Simulation summary

Formula; Case; Functional; Remark; Result
α-cristobalite SiO2(101) with 4.9 OCH3 per nm²; one impact of a neutral 25 eV Ar atom, incident along the normal, on a line that passes 2.00 Å from H 1.9 Å above the top and 1.51 Å from H 0.6 Å above the top, slab at 0 K, at the moment of the greatest force on the projectile; r2SCAN molecular dynamics; one trajectory, not a mean; "force on the incident particle 14.1 eV/Å; instantaneous distance of the projectile from the nearest silicon atom 1.94 Å; projectile depth below the topmost host atom (negative if above) 4.70 Å"
Si(100)-(2×1) surface with all dimers doubly occupied by Br (one per dimer atom); one impact of a neutral 50 eV Ar atom, incident at 30° from the normal, on a line that passes 1.79 Å from Br 2.1 Å above the top and 1.40 Å from Si at the top, slab at 0 K, at the moment of the greatest force on the projectile; r2SCAN molecular dynamics; one trajectory, not a mean; "force on the incident particle 64.5 eV/Å; instantaneous distance of the projectile from the nearest silicon atom 1.40 Å; projectile depth below the topmost host atom (negative if above) -0.82 Å; E_kin of the projectile 14.12 eV"